DFT results

When CaYRhGe2 (C2/m) is calculated with r²SCAN, the 11 component of the elastic stiffness tensor in Voigt notation is 136 GPa, the 12 component of the elastic stiffness tensor in Voigt notation is 61.4 GPa, the 13 component of the elastic stiffness tensor in Voigt notation is 42.6 GPa, the 22 component of the elastic stiffness tensor in Voigt notation is 165 GPa, the 23 component of the elastic stiffness tensor in Voigt notation is 46.6 GPa and the 33 component of the elastic stiffness tensor in Voigt notation is 156 GPa.